DFT results

SiGeC2 (space group P3m1, trigonal) (at 8 GPa) was studied in HSE06, where its change in volume equals -3.400 %. spinel Ge2SiN4 was studied in PBEsol, where its volume equals 9.4 Å³/atom.